According to r2SCAN+rVV10, C12H10HgSe2 [P21/c] has a Hg 5d electron count per atom (filled states) of 9.9, an occupied Hg 5d band center relative to the valence band maximum of -6.37 eV, a C 2p electron count per atom (filled states) of 3.1, a H 1s electron count per atom (filled states) of 0.7, an occupied H 1s band center relative to the valence band maximum of -6.30 eV and a Se 4p electron count per atom (filled states) of 4.4.
According to r2SCAN, AgAuIn [I4mm, tetragonal] has an unscreened plasma frequency of 8.11 eV, a square root of the mean-square Fermi velocity of 13.0 ×10⁵ m/s, a product of resistivity and mean free path of 10.0 ×10⁻¹⁶ Ω m², a minimum plasma frequency of 7.80 eV, a maximum plasma frequency of 8.27 eV and a ρλ product along the best axis of 9.59 ×10⁻¹⁶ Ω m².
At the r2SCAN level, ZnBe2Se3 [Cc] shows a shear elastic modulus of 45.6 GPa, an E of 114 GPa, a Poisson ratio of 0.25, a calculated density of 4.69 g/cc, a K of 74.2 GPa and a universal anisotropy index (5G_V/GR + KV/KR − 6) of 0.47.
According to r2SCAN, Y5Cu3 [P-1] has a saturation magnetisation μ_0M_s of 0.027 T and a spin polarization at the Fermi level of -12 %.
At the r2SCAN+rVV10 level, C22H22I8N4S4 [P-1, triclinic] shows an energy above the ground-state hull of 211 meV per atom, a cohesive energy of 4.43 eV per atom, a calculated density of 2.70 g/cc and a ΔHf (incl. SOC) of -0.023 eV per atom.
At the r2SCAN level, Rb2LiLa(BO3)2 [P21/c, monoclinic] shows a size of the La NMR quadrupolar coupling CQ of 71.8 MHz and a highest La NQR frequency of 15.1 MHz.
According to r2SCAN+rVV10 shifted to the HSE06 gap, C10H8N2S2 [C2221, orthorhombic] has an E_onset (direct absorption, α = 1/μm) of 4.58 eV, a calculated absorption edge offset above Eg of 0.05 eV, an E_onset (direct absorption, α = 10/μm) of 4.67 eV, a coefficient of direct absorption for 589 nm light of 0.00 per μm and an ideal solar cell efficiency for a 0.5 μm thick absorber with direct absorption only of 0.0 %.
According to r2SCAN, Ta2Nb [P-3m1] has an interband contribution to ε2 at 3 eV of 17 and an interband contribution to ε2 at 5 eV of 17.